Computed values

[RPBE ΔSCF on r2SCAN+rVV10 geometries] bare Ru(0001), surface Ru atom (bonded to H and 9 Ru, and to C of the adsorbate; level with the adsorbate-free surface's top heavy atom) beside intact adsorbed CpH, coverage 0.99 per nm² (remark: its lab check passed, but had no case like this): Ru 3d5/2 core-level binding energy relative to EF (calibrated against one experimental peak) = 279.72 eV, Ru 3d5/2 core-level shift with respect to the substrate line = -0.28 eV